{"formula": "LaCu4Zn8", "sg": "No. 139", "xc": "r²SCAN", "reflectivity at 450 nm [%]": 64, "reflectivity at 550 nm [%]": 66, "reflectivity at 633 nm [%]": 65, "reflectivity at 650 nm [%]": 65}
{"formula": "K6Fe3Br14", "sg": "No. 1", "xc": "r2SCAN+U+rVV10", "ΔH_f [eV/atom]": -1.38}